[r²SCAN] La3Zn3Al2 (space group Cmcm): ΔE_f = -0.43 eV per atom
[r²SCAN] Ni3Ru2 (space group Cmcm): ΔE_f = 0.13 eV per atom
[r2SCAN+D4] rhombohedral Sb2Se3 (space group R-3m): ΔE_f = -0.27 eV per atom; vs observed: Sb2Se3 (Pnma): formation enthalpy = -128.7 kJ/mol, or -0.26678 eV/atom (298.15 K)
[r²SCAN] BaMn2Ge2 (space group I4/mmm): ΔE_f = -0.49 eV per atom
[r²SCAN] Ca23Ge4AsO32 (space group P1): ΔE_f = -2.84 eV per atom
[r2SCAN+rVV10] ordered In0.875Ga0.125Sb (space group F-43m): ΔE_f = -0.20 eV per atom
[r²SCAN] LiCaSi2 (space group Pnma): ΔE_f = -0.45 eV per atom
[r²SCAN] Cs2Li3GaO4 (space group Ibam): ΔE_f = -1.91 eV per atom
[r²SCAN] Ir3Cu (space group P4/mmm): ΔE_f = 0.06 eV per atom
[r²SCAN] ordered Hf1.5Zr0.5N (space group Pm): ΔE_f = -1.38 eV per atom
[r2SCAN+U] CaMn4O8 (space group P-1): ΔE_f = -2.16 eV per atom
[GGA-PBEsol] Zr2CuSb3 (space group P-4m2): ΔE_f = -0.52 eV per atom
[r2SCAN+U] PbNi7Al16O32 (space group Cm): ΔE_f = -2.70 eV per atom
[r²SCAN] Hf20Ag3PbSn12 (space group P-31m): ΔE_f = -0.37 eV per atom
[r2SCAN+rVV10] stibnite-type Bi2S3: ΔE_f = -0.45 eV per atom; vs observed: formation enthalpy = -143.1 kJ/mol (bismuthinite)
[r2SCAN+rVV10] LiBiF4 (space group I41/a): ΔE_f = -2.84 eV per atom
[r²SCAN] Fe5Si (space group P-3m1): ΔE_f = -0.16 eV per atom
[r²SCAN] Sr8ZnMn3Ge8O4S24 (space group I-4): ΔE_f = -1.46 eV per atom
[r²SCAN] Fe48CuSn15 (space group Fmm2): ΔE_f = 0.07 eV per atom
[r2SCAN+rVV10] LaMgPdSi2 (space group I-4m2): ΔE_f = -0.80 eV per atom
[HSE] Y15Ag16GaSe32 (space group P1): ΔE_f = -1.35 eV per atom
[r²SCAN] Ti2Ge (space group P63/mmc): ΔE_f = -0.61 eV per atom
[r²SCAN] Ti5Hg3 (space group Cmmm): ΔE_f = -0.09 eV per atom
[r²SCAN] SiNCl (space group Pca21): ΔE_f = -1.36 eV per atom